DFT results

interstitial O in amorphous InGaZnO4, at a site where it rests at charge 0 as a peroxide ion, with O bonded to Ga at 1.85 Å, In at 2.28 Å, In at 2.29 Å, and O bonded to Zn at 1.96 Å, In at 2.22 Å by HISS (remark: a learned potential made the glass; not checked against measurements, and a related check on crystals missed; a single hole may be bound too weakly; one site in one model) -> correlation energy U -1.07 eV